Simulation summary

At the SevenNet-l3i5 (machine-learned potential) level, monoclinic Ba2Sc2O5 [C2/m] shows a bulk modulus of 74 GPa.
At the PBEsol level, ZrTi2InC [P4/mmm] shows a bulk modulus of 153 GPa.
At the PBEsol level, tetragonal HfV2CN2 [I4mm] shows a bulk modulus of 284 GPa.
At the PET-OMAD-S (machine-learned potential) level, TiRhAl2 [P-6m2] shows a bulk modulus of 124 GPa.
According to PET-OMAD-S (machine-learned potential), HgInPSe [R3m] has a bulk modulus of 56 GPa.
At the MACE-MPA-0 (machine-learned potential) level, trigonal MgCd3Hg2Te6 [P3m1] shows a bulk modulus of 33 GPa.
At the PBEsol level, tetragonal ZrCuAg [P4/nmm] shows a bulk modulus of 123 GPa.
At the PBEsol+D3(BJ) level, tetragonal Cu2Bi2O2SSe [P4mm] shows a bulk modulus of 105 GPa.
At the r2SCAN level, α-calcium dihydride shows a bulk modulus of 49 GPa.
At the PET-OMAD-S (machine-learned potential) level, rhombohedral Pb3Si5Ge8 [R3m] shows a bulk modulus of 57 GPa.
According to PET-OMat-S+D3(BJ) (machine-learned potential), trigonal Al3As3Si3Se2S [P31m] has a bulk modulus of 32 GPa.
According to PBEsol, LaInF6 [R-3] has a bulk modulus of 22 GPa.
At the PBEsol level, BaIn2Ga2 [I4/mmm] shows a bulk modulus of 48 GPa.
According to LDA, cubic LiYAuAl [F-43m] has a bulk modulus of 96 GPa.
According to MACE-MPA-0 (machine-learned potential), tetragonal Pt2CdAl [P4/mmm] has a bulk modulus of 142 GPa.
According to PBEsol, cubic Ba2RuAlO6 [Fm-3m] (remark: not the ground state) has a bulk modulus of 172 GPa.
At the PET-OMat-S (machine-learned potential) level, Sc6Co3InGa2 [Cmmm] shows a bulk modulus of 93 GPa.
According to PBEsol, tetragonal Ti2Ni5Pd [I4/mmm] has a bulk modulus of 214 GPa.
According to SevenNet-l3i5 (machine-learned potential), orthorhombic Ba2PtO4 [Cmmm] has a bulk modulus of 70 GPa.
At the PBEsol level, hexagonal SrPdAg4 [P-6m2] shows a bulk modulus of 88 GPa.
According to MACE-MPA-0 (machine-learned potential), cubic SnNiSb [F-43m] has a bulk modulus of 81 GPa.
At the PBEsol level, orthorhombic TiPdSi2 [Pmn2_1] shows a bulk modulus of 161 GPa.
According to GFN1-xTB (tight binding), SnGeSi8 [Cm] has a bulk modulus of 83 GPa.
According to PET-OMAD-S (machine-learned potential), Ti2CuAl [Pmmm] has a bulk modulus of 114 GPa.